Computed values

K-Au-Ga compound KAu$_{11}$Ga$_{20}$ (space group P$\bar{3}$m1), (0001)-oriented surface / r²SCAN+rVV10 / surface energy 0.56 J/m2